DFT results

Formula	Symmetry	Case	Functional	Remark	Surface formation energy [J m⁻²]
V4Rh	C2/m, #12	(001)-oriented surface, 7.9 Å film	HISS	doubtful: it includes the strain energy of another functional's geometry	3.00
ZrRuPdGa	I-4m2, #119	(100)-oriented surface, 4.2 Å film	r²SCAN	-	1.72
Cs3AgF4	Immm	(100) surface, 6.0 Å film	PBEsol	-	0.35
Ta3MoGa2C2	P3m1, #156	(11-20)-oriented surface, 6.2 Å film	vdW-DF3-opt1	doubtful: it includes the strain energy of another functional's geometry	2.82
Hf2Nb3TiC6	C2/m, #12	(100)-oriented surface, 14.3 Å film	HSE06	doubtful: it includes the strain energy of another functional's geometry	3.65
CaMg2Zn9	C2/m, #12	(100)-oriented surface, 8.5 Å film	BEEF-vdW	doubtful: it includes the strain energy of another functional's geometry	0.81
Pb3Sn2Se5	Immm, #71	(001)-oriented surface, 10.7 Å film	PBEsol	-	0.52
ScPtNiGa	P-6m2, #187	(11-20)-oriented surface, 10.4 Å film	BEEF-vdW	doubtful: it includes the strain energy of another functional's geometry	1.42
TaRhNiZn	I-4m2, #119	(100)-oriented surface, 3.9 Å film	HISS	doubtful: it includes the strain energy of another functional's geometry	2.33
ordered AlP0.5As0.5	I-42d, #122	(110)-oriented surface, 9.8 Å film	PBEsol	-	0.90
RbTlAu2I4	I222, #23	(001)-oriented surface, 4.3 Å film	PBEsol	-	0.09
SrPd2Ge2	I4/mmm, #139	(100)-oriented surface, 8.7 Å film	LDA	doubtful: it includes the strain energy of another functional's geometry	1.12
Ta4FeCo	I422, #97	(100)-oriented surface, 9.0 Å film	r²SCAN	-	3.16
ZrRhAs	P-62m, #189	(10-10)-oriented surface, 11.5 Å film	PET-OMat-S (machine-learned potential)	-	1.70
MgH2OCl2	Pnma, #62	(001)-oriented surface, 11.3 Å film	r²SCAN	-	0.95
Ti6Ga2As	P-62m, #189	(10-10)-oriented surface, 12.1 Å film	AM05	doubtful: it includes the strain energy of another functional's geometry	2.40
LiGaSi	F-43m, #216	(110)-oriented surface, 16.4 Å film	HISS	doubtful: it includes the strain energy of another functional's geometry	1.03
NbFe2In	Fm-3m, #225	(110)-oriented surface, 6.4 Å film	LDA	doubtful: it includes the strain energy of another functional's geometry	2.73
YRhBi2	P4/nmm	(100) surface, 4.5 Å film	BEEF-vdW	doubtful: it includes the strain energy of another functional's geometry	0.54
PdAg2	Pnma	(001) surface, 9.1 Å film	PBEsol	-	1.27
RuCoNiAl	I-4m2, #119	(100)-oriented surface, 7.2 Å film	HSE06	doubtful: it includes the strain energy of another functional's geometry	2.11
Pb2Sn2HgS5	Cm, #8	(010)-oriented surface, 6.2 Å film	HISS+SOC	doubtful: it includes the strain energy of another functional's geometry	0.25
Mg5VRh6	Cmmm	(010) surface, 12.9 Å film	N12	-	1.58
Ru5RhPt2	P3m1, #156	(11-20)-oriented surface, 5.4 Å film	PET-OMAD-S (machine-learned potential)	-	3.07
indium(I) selenide	C2/m, #12	(100)-oriented surface, 9.1 Å film	HSE06	doubtful: it includes the strain energy of another functional's geometry	0.26
TiTa2NbC4	I-4m2	(100) surface, 4.4 Å film	r²SCAN	-	1.87
AgPS	Pnma, #62	(100)-oriented surface, 11.8 Å film	optB88-vdW	doubtful: it includes the strain energy of another functional's geometry	0.41
hafnium oxide	C2/m, #12	(100)-oriented surface, 7.7 Å film	WC	doubtful: it includes the strain energy of another functional's geometry	1.09
Ta2InSe2S2	Imm2, #44	(100)-oriented surface, 6.8 Å film	PBEsol	-	1.02
ordered Ba0.5Sr1.5Cu	C2/m, #12	(110)-oriented surface, 4.2 Å film	r²SCAN	-	0.51
ordered In0.75Ga0.25N	R-3m, #166	(11-20)-oriented surface, 6.4 Å film	r²SCAN	-	1.56
Zr3Ag5	P4/mmm, #123	(110)-oriented surface, 11.8 Å film	PBEsol	-	1.43